First-principles data

r2SCAN+rVV10 gives Ta/1H-MoSe2 free-standing monolayer with one Se2 double vacancy, both Se atoms of a column removed (one Ta atom) (at the top of the penetration barrier) a d_⊥ from the sheet mid-plane of 0.01 angstrom, an atoms-in-molecules (AIM) charge on Ta of 1.28 e, a μ_Ta (Hirshfeld) of 0.18 Bohr magnetons, a spin moment of the whole cell (N↑ − N↓) of 1 Bohr magnetons, a minimum Ta–Se distance of 2.43 angstrom and a minimum Ta–Mo distance of 2.52 angstrom. RPBE//rev-vdW-DF2 gives H loss from cyclic CH2CH2CH2CH2CH* to cyclic CH2CH2CH2CHCH* and adsorbed H on Si-terminated TaSi2(10-12) (remark: not checked against measurements) a Δ_rE for separately adsorbed species of 0.44 eV. ωB97X-D3(BJ) predicts that gaseous SnH(NH2)3⁻ (doublet, anion of: triamidohydridotin) (remark: the ion is at best metastable) has a Hirshfeld charge on Sn of 0.17 e, a Hirshfeld charge of the monatomic H ligand on the Sn center of -0.19 e, a Hirshfeld charge on each NH2 ligand of -0.33 e, a net Hirshfeld spin population at the Sn site of 0.54, a Hirshfeld spin on the terminal H bound directly to the central Sn of 0.19 and a lowest Hirshfeld group spin population among the amido ligands of 0.02. r²SCAN gives an O atom (neighbours Zn at 1.99 Å (which has 3 O), Zn at 2.00 Å (4 O), Zn at 2.01 Å (5 O), In at 2.27 Å (5 O); 2.97 Å from the defect) at an O vacancy holding one H (charge -1; as H on metal; the missing O was bonded to 1 In, 1 Ga and 1 Zn; nearest metals Ga at 1.9 Å, Zn at 1.9 Å, In at 2.2 Å, In at 3.5 Å and Ga at 3.5 Å) in amorphous In-Ga-Zn oxide (In:Ga:Zn = 2:1:2) (remark: such values missed their lab check; a learned potential made the glass; it may ionize in a larger cell; metals trap two of the electrons, and in HSE06 such forms are almost never as stable as charge +1) a ¹⁷O quadrupole coupling C_Q (eQV_zz/h) of -3.30 MHz and an EFG asymmetry parameter η of 0.71. optB88-vdW//rev-vdW-DF2 gives the reaction Al(CH3)2I* → Al(CH3)2* + I* on Mo(111) (remark: this method puts whole depositions too far uphill) a Δ_rE for separately adsorbed species of -0.46 eV. r2SCAN+rVV10 gives wurtzite Al0.75Sc0.25N with Ga on 8.33% of the cation sites ((0001) film at +3% biaxial strain, one quasi-random Al32Sc12Ga4N48 cell) an effective coordination number around Al of 4.0, an average bond distance of Al to its bonded neighbors of 1.924 angstrom, an effective coordination number around Ga of 4.0, an average bond distance of Ga to its bonded neighbors of 1.976 angstrom, an effective coordination number around Sc of 4.1 and an average bond distance of Sc to its bonded neighbors of 2.107 angstrom. r²SCAN predicts that an O atom (bonded to 2 In and 2 Ga at 1.89 to 2.40 Å) in amorphous mixed oxide of indium, gallium and zinc in the atomic proportions 2:3:1 (no defects, quench #1) (remark: such values missed their lab check; a learned potential made the glass) has a ¹⁷O quadrupole coupling C_Q (eQV_zz/h) of -3.69 MHz and an EFG asymmetry parameter η of 0.83. HSE predicts that N-vacancy defect near the interface between Al2O3 and GaN(0001) (3.5 Å deep in GaN from interface 2, the N-polar (000-1) face of GaN in contact with Al2O3, 4-fold Ga coordinated) (remark: one site in one model) has a net spin magnetic moment in charge state -1 of 0.00 Bohr magnetons and a shortest Ga-Ga distance across the vacancy in charge state -1 of 2.67 angstrom.